First-principles data

* Gd3NSe3 [Pnma]: HSE calculated band gap 1.86 eV
* Mg1 O40 Si8 Zn15 [P1]: r²SCAN calculated band gap 2.99 eV
* Sr3IrZn3 [C2/m]: r2SCAN+rVV10 calculated band gap 0.00 eV
* Al2 Mg1 Pt1 [Cmcm]: r²SCAN calculated band gap 0.00 eV